Computed values

Formula & Symmetry & Case & Functional & Remark & Total magnetic moment per cell [μ_B] & Largest single-site spin moment (m_max) [μ_B] \\
\hline
BiSbSe2Te & - & silicon at the antimony position in a sheet, site fraction 1/7 & DFT (r2SCAN) & - & 1 & 0.205 \\
MgZn2O3 & Cm & neutral Mg vacancy (site 2 of 2), 36-atom cell & DFT (PBEsol) & - & 1.912 & 0.241 \\
monoclinic ordered AlP0.75As0.25 & Pm & neutral antisite aluminum on the phosphorus sublattice (site 1 of 3), 32-atom supercell & DFT (PBEsol) & - & 1.994 & 0.164 \\
rhombohedral ScAl5N6 & R3 & sulfur at the nitrogen position (site 4 of 4), site fraction 1/12 & vdW-DF2 & doubtful: the moment doesn't fit the electron count, so bands are partly filled on this k-mesh & 0.875 & 0.305 \\
rock-salt calcium selenide & Fm-3m & arsenic at the selenium position, site fraction 1/16 & DFT (r2SCAN) & - & 1 & 0.281 \\
B-tantalum pentoxide & C2/c & nitrogen at the oxygen position (site 2 of 3), 10% N doping & DFT (PBE) & - & 1 & 0.519 \\
monoclinic silica & C2 & gallium at the silicon position (site 1 of 3), site fraction 1/8 & DFT (PBE) & - & 1 & 0.218 \\
trigonal GaY2N3 & P3m1 & neutral yttrium vacancy (site 2 of 2), 24-atom supercell & DFT (PBEsol) & - & 3 & 0.456 \\
tetragonal GdBi2O4I & P4/mmm & yttrium at the gadolinium position, site fraction 1/4 & DFT (PBEsol) & - & 21 & 6.776 \\
w-boron nitride & P63mc & neutral nitrogen vacancy, +1.5% biaxial strain in the (0001) plane, 36-atom supercell & DFT (PBEsol) & - & 0.999 & 0.118 \\
Mo2SSe3 & P-1 & neutral Mo interstitial, 24-atom cell & optB88-vdW & doubtful: the moment doesn't fit the electron count, so bands are partly filled on this k-mesh & 4.115 & 2.543 \\
tetragonal ordered Ba0.5Sr0.5TiO3 & I4mm & neutral oxygen vacancy (5-fold site), 30-atom supercell & DFT (PBEsol) & doubtful: the moment doesn't fit the electron count, so bands are partly filled on this k-mesh & 0.993 & 0.171 \\